DFT results

revPBE gives Sr2Ta2O7 (space group Fd-3m) an average electron effective mass of 0.75 m0.

PBE predicts that Ru3Rh (space group P-6m2) has a lattice parameter a of 2.722 angstrom, a unit-cell edge length c of 8.628 angstrom, a density ρ of 12.18 g cm⁻³, a nearest-neighbor distance averaged over all atoms of 2.650 angstrom, a shortest center-to-vertex distance in the Rh coordination polyhedron of 2.707 angstrom and a distance from Rh to its farthest first-shell neighbor of 2.722 angstrom.

PET-OMat-S+D3(BJ) (machine-learned potential) gives HgClI (space group P-4m2) a lowest optical-branch frequency at the BZ center (negative for an imaginary mode) of 11.43 cm^-1.

PBEsol gives GeSi3 (space group P3m1) (+1.2% isotropic strain within the (0001) plane) a calculated E_g^dir of 0.435 eV.

rSCAN predicts that a freestanding sheet of BiMnSbTe4 (remark: doubtful) has an average electron effective mass of 0.11 m0.

PBE predicts that SnNiAuBi (space group P3m1) has a volume of 22 Å³ per atom.

PBE gives VRb4S4 (space group P-43m) a mean density of states in a window of roughly ±0.2 eV centred on E_F of 0.582 states/eV per atom, a spin polarisation near the Fermi level of 100 % and a max. atomic spin moment m_s of 0.957 Bohr magnetons.

rVV10 gives ZrHfSr2O6 (space group Amm2) a calculated E_g of 3.6 eV.

r2SCAN gives NiSi (space group Pmmn) (-0.75% uniaxial strain along [100]) a mean density of states in a window of roughly ±0.2 eV centred on E_F of 0.253 states/eV per atom, a mean Fermi speed of 6.144 10⁵ m/s, an energy difference ΔE with respect to the unstrained lattice of 0.201 meV per atom and a longitudinal stress in uniaxial tension (+) or compression (−) of -0.677 GPa.

PBE+D3(BJ) gives Rb2Ge2Br3I3 (space group Cm) a hole effective mass (harmonic mean over directions) of 0.054 m0.

PBE predicts that a freestanding sheet of CoTe2 (+1% in-plane biaxial strain) has a nearest-neighbor distance averaged over all atoms of 2.555 angstrom, a thickness excluding van der Waals radii of 2.874 angstrom, a shortest center-to-vertex distance in the Te coordination polyhedron of 2.555 angstrom and a distance from Te to its farthest first-shell neighbor of 2.555 angstrom.

r2SCAN predicts that a freestanding sheet of PtSe2 (constrained to the HfSe2 lattice) has an average electron effective mass of 0.30 m0.

MACE-MPA-0+D3(BJ) (machine-learned potential) gives Be3Cd2Zn2Se7 (space group R3m) a volume of 22 Å³ per atom.

LDA gives Ge2ZrTiO6 (space group I4mm) a lowest optical-branch frequency at the BZ center (negative for an imaginary mode) of -192.4 cm^-1, a one-third of the trace of the high-frequency dielectric tensor of 6.321, a long-wavelength index of refraction (isotropic average) of 2.514 and a Δn (n_e − n_o) of -0.054.

GFN1-xTB (tight binding) predicts that HfTi2V2N5 (space group R3m) (+1.6% biaxial strain in the (0001) plane) has an energy difference ΔE with respect to the unstrained lattice of 6.828 meV per atom and a direction-averaged in-plane stress σ_ip (positive for tension) of 7.231 GPa.

HSE06@PBE gives SnCd2GeO6 (space group R3) a calculated E_g^dir of 3.253 eV.